Task: estimate the HSE06 hybrid DFT result for Mn on Hf's site in monoclinic HfO2 (space group P21/c) (charge +1, spin 2, about C1 symmetry) (remark: the ground state is unsure).
Answer: total net spin on hafnium atoms -0.01 electrons, total net spin on manganese atoms 3.04 electrons and total net spin on oxygen atoms 0.97 electrons

Task: estimate the r2SCAN on HSE06 geometries result for hafnium-site magnesium in HZO (space group Pc) (polar o-phase, (001) planes stacked Hf/Zr/Hf/Zr, q = -1, spin state S = 1/2, local symmetry ~C1).
Answer: total net spin on hafnium atoms -0.01 electrons, total net spin on magnesium atoms -0.01 electrons, total net spin on oxygen atoms 1.03 electrons and total net spin on zirconium atoms -0.02 electrons

Q: What does DD-PBE0 on HSE06 geometries give for Si on Hf's site in HfSiO4 (space group I41/amd) (charge -1, spin 1/2, about C1 symmetry)?
A: The total net spin on hafnium atoms is 0.01 electrons, the total net spin on oxygen atoms is 0.35 electrons and the total net spin on silicon atoms is 0.64 electrons.